{"compound": "Ag1 Al1 Sn1 Te4", "space_group": "I4̄, no. 82", "method": "PET-OMat-S+D3(BJ) (machine-learned potential)", "Voigt–Reuss–Hill shear modulus [GPa]": 13.36, "Hill Young's modulus EH [GPa]": 34.78, "elastic constant C11 [GPa]": 40.48, "elastic constant C12 [GPa]": 19.71, "elastic constant C13 [GPa]": 26.19, "elastic constant C33 [GPa]": 37.52}
{"compound": "Au2 Ca1 S3 Sn1 Te1", "space_group": "Cm, no. 8", "method": "PBEsol", "Voigt–Reuss–Hill shear modulus [GPa]": 11.32, "Hill Young's modulus EH [GPa]": 31.28, "ν (Hill average)": 0.381, "longitudinal acoustic velocity (polycrystalline average) [km/s]": 3.063, "polycrystalline shear wave velocity [km/s]": 1.342}
{"compound": "Br5 I3 Pt4", "space_group": "P1, no. 1", "method": "PET-OMat-S (machine-learned potential)", "Voigt–Reuss–Hill shear modulus [GPa]": 2.56, "Hill Young's modulus EH [GPa]": 6.27, "highest Γ-point phonon frequency of the simulation cell [cm-1]": 226.3, "formation energy referenced to the P21/c phases of PtI₂ and PtBr₂ [meV/atom]": 3.721, "ν (Hill average)": 0.226, "longitudinal acoustic velocity (polycrystalline average) [km/s]": 1.098}
{"compound": "lithium zinc arsenide", "space_group": "F4̄3m, no. 216", "system": "lattice parameters set to LiZnP values", "method": "PBEsol", "Voigt–Reuss–Hill shear modulus [GPa]": 53.41, "Hill Young's modulus EH [GPa]": 135.5, "elastic constant C11 [GPa]": 152.8, "elastic constant C12 [GPa]": 70.06, "elastic constant C44 [GPa]": 63.39}
{"compound": "Mg6In2N", "space_group": "Fm-3m", "method": "PET-OMat-S (machine-learned potential)", "Voigt–Reuss–Hill shear modulus [GPa]": 21.80, "Hill Young's modulus EH [GPa]": 56.90, "elastic constant C11 [GPa]": 70.02, "elastic constant C12 [GPa]": 37.91, "elastic constant C44 [GPa]": 26.76, "ν (Hill average)": 0.305}
{"compound": "C1 N4 Nb1 Ta4", "space_group": "P3m1, no. 156", "method": "MACE-MPA-0 (machine-learned potential)", "Voigt–Reuss–Hill shear modulus [GPa]": 138.8, "Hill Young's modulus EH [GPa]": 368.6, "elastic constant C11 [GPa]": 607.9, "elastic constant C12 [GPa]": 269.7, "elastic constant C13 [GPa]": 204.5, "elastic constant C33 [GPa]": 639.8}
{"compound": "Ru4 Ti1 Y3", "space_group": "P4/mmm, no. 123", "method": "PBEsol", "Voigt–Reuss–Hill shear modulus [GPa]": 53.77, "Hill Young's modulus EH [GPa]": 143.4, "elastic constant C11 [GPa]": 252.4, "elastic constant C12 [GPa]": 88.70, "elastic constant C13 [GPa]": 92.08, "elastic constant C33 [GPa]": 240.3}
{"compound": "Li1 Rb1 Se2 Zn1", "space_group": "I4̄m2, no. 119", "method": "SevenNet-0 (machine-learned potential)", "Voigt–Reuss–Hill shear modulus [GPa]": 10.24, "Hill Young's modulus EH [GPa]": 26.44, "elastic constant C11 [GPa]": 48.68, "elastic constant C12 [GPa]": 10.98, "elastic constant C13 [GPa]": 11.54, "elastic constant C33 [GPa]": 29.21}
{"compound": "As1 In3 P1 Sb1", "space_group": "P3m1, no. 156", "method": "PBEsol", "Voigt–Reuss–Hill shear modulus [GPa]": 24.45, "Hill Young's modulus EH [GPa]": 63.54, "elastic constant C11 [GPa]": 89.17, "elastic constant C12 [GPa]": 36.56, "elastic constant C13 [GPa]": 31.03, "elastic constant C33 [GPa]": 99.39}
{"compound": "CsRb2AuC4N4", "space_group": "Cc", "method": "PET-MAD-S 1.6 (machine-learned potential)", "Voigt–Reuss–Hill shear modulus [GPa]": 4.76, "Hill Young's modulus EH [GPa]": 12.93, "highest Γ-point phonon frequency of the simulation cell [cm-1]": 2136, "formation energy referenced to the R3c phases of Cs₃AuC₄N₄ and Rb₃AuC₄N₄ [meV/atom]": 2.135, "ν (Hill average)": 0.357, "longitudinal acoustic velocity (polycrystalline average) [km/s]": 2.453}
{"compound": "Rb2ICl", "space_group": "Amm2", "method": "PET-OMAD-S (machine-learned potential)", "Voigt–Reuss–Hill shear modulus [GPa]": 5.62, "Hill Young's modulus EH [GPa]": 14.59, "highest Γ-point phonon frequency of the simulation cell [cm-1]": 111.2, "formation energy referenced to the P63/mmc phases of RbI and RbCl [meV/atom]": 20.15, "ν (Hill average)": 0.298, "longitudinal acoustic velocity (polycrystalline average) [km/s]": 2.417}
{"compound": "Ga2 Ge1 Mg1 N4", "space_group": "I4̄, no. 82", "method": "PBEsol", "Voigt–Reuss–Hill shear modulus [GPa]": 93.58, "Hill Young's modulus EH [GPa]": 237.9, "elastic constant C11 [GPa]": 241.2, "elastic constant C12 [GPa]": 139.1, "elastic constant C13 [GPa]": 137.1}
{"compound": "Al3 Au1 Cu1 Ni1 Zr3", "space_group": "P6̄, no. 174", "method": "EAM (force field)", "Voigt–Reuss–Hill shear modulus [GPa]": 16.00, "Hill Young's modulus EH [GPa]": 45.76, "elastic constant C11 [GPa]": 119.6, "elastic constant C12 [GPa]": 95.21, "elastic constant C13 [GPa]": 112.2, "elastic constant C33 [GPa]": 129.5}
{"compound": "Er1 Ir4 Mn1", "space_group": "F4̄3m, no. 216", "method": "PET-OMat-S (machine-learned potential)", "remark": "not the ground state", "Voigt–Reuss–Hill shear modulus [GPa]": 50.88, "Hill Young's modulus EH [GPa]": 140.0, "elastic constant C11 [GPa]": 228.2, "elastic constant C12 [GPa]": 167.8, "elastic constant C44 [GPa]": 72.12, "ν (Hill average)": 0.376}
{"compound": "C1 Si6 Sn1", "space_group": "Pm, no. 6", "method": "SOGGA", "Voigt–Reuss–Hill shear modulus [GPa]": 49.50, "Hill Young's modulus EH [GPa]": 127.0, "ν (Hill average)": 0.283, "longitudinal acoustic velocity (polycrystalline average) [km/s]": 6.914, "polycrystalline shear wave velocity [km/s]": 3.802, "elastic Debye temperature θD [K]": 480.2}
{"compound": "Br1 Ca2 Cl5 Li2", "space_group": "P1, no. 1", "method": "PBEsol", "Voigt–Reuss–Hill shear modulus [GPa]": 12.30, "Hill Young's modulus EH [GPa]": 31.99, "highest Γ-point phonon frequency of the simulation cell [cm-1]": 290.4, "formation energy referenced to the R3c phases of LiCaCl₃ and LiCaBr₃ [meV/atom]": 3.158, "ν (Hill average)": 0.300, "longitudinal acoustic velocity (polycrystalline average) [km/s]": 4.156}